{"formula": "antipolar orthorhombic (Pbca) Hf0.25Zr0.75O2 with La on 6.25% of the cation sites and compensating vacancies on 1.56% of the O sites", "case": "stress-free, one quasi-random Zr23Hf7La2O63 cell", "xc": "r²SCAN+rVV10", "remark": "not checked against measurements", "energy relative to the polar orthorhombic Pca2_1 phase [meV per formula unit]": -8.4}
{"formula": "t-phase Hf₀.₅Zr₀.₅O₂ (space group P42/nmc) with 6.25 cation% Ga and 6.25 cation% P", "case": "stress-free, one quasi-random Hf14Zr14Ga2P2O64 cell", "xc": "r²SCAN+rVV10", "remark": "this method missed its lab check; the tetragonal cell is distorted, and is tetragonal only on average", "energy relative to the polar orthorhombic Pca2_1 phase [meV per formula unit]": -90.4}